{"formula": "crystalline Zr3Sc on amorphous Al2O3 with 7 O/nm² between them", "xc": "r2SCAN", "remark": "a learned potential made the glass; this method failed its lab check", "effective work function (EWF) [eV]": 3.287}
{"formula": "monoclinic LaTaO₄(001)/orthorhombic OsAs₂(010)", "xc": "r²SCAN+rVV10 with HSE06 band edges", "VBO (LaTaO₄ − OsAs₂) [eV]": -2.76, "CBO (LaTaO₄ − OsAs₂) [eV]": 0.98}
{"formula": "Zr₂Ga on a SiGe(110) substrate", "xc": "r²SCAN with HSE06 band edges", "remark": "this method failed its lab check", "n-type SBH [eV]": 0.49, "p-type SBH [eV]": 0.55}
{"formula": "hexagonal Pd₂Ge(101̄0) on top of rhombohedral SrZrN₂(101̄4)", "xc": "r²SCAN+rVV10", "remark": "this method failed a lab check: work of separation", "work of separation W_sep [J m⁻²]": 1.93}
{"formula": "cubic Laves phase YRh₂(100) on top of tetragonal Cu₂ZnGeS₄(001)", "xc": "r²SCAN+rVV10", "d_min (film–substrate) [Å]": 2.30, "dipole potential step across the interface [eV]": -1.61}
{"formula": "P-3m1 ZrTe2(0001) on Pmc21 AlInN2(110) [wurtzite (10-10)]", "xc": "r²SCAN+rVV10", "remark": "this method failed a lab check: work of separation", "work of separation W_sep [J m⁻²]": 0.55}
{"formula": "cubic K₂O(111) on top of cubic AlP(111)A", "xc": "r²SCAN+rVV10", "work of separation W_sep [J m⁻²]": 0.40, "d_min (film–substrate) [Å]": 3.23, "dipole potential step across the interface [eV]": -1.41}
{"formula": "PtSTe on MoSTe", "xc": "r²SCAN+rVV10", "interlayer binding energy [meV Å⁻²]": 16.16, "van der Waals gap [Å]": 3.899, "interlayer dipole step [eV]": 0.12}